Calculated properties

r2SCAN ΔSCF on r2SCAN+rVV10 geometries gives a Xe atom (bonded to 2 F) of intact adsorbed XeF2 on clean anatase TiO$_2$(101) (adsorbed at a surface density of 0.86 × 10¹⁴ per cm²) (remark: its lab check passed, but had no case like this; at best metastable, as a reacted form is lower; less sure, as electrons probably drifted into a level that the hole pulls down) a core-level Xe 3d5/2 binding energy (from the vacuum level of the adsorbate-free surface, calibrated to one measured line) of 678.36 eV.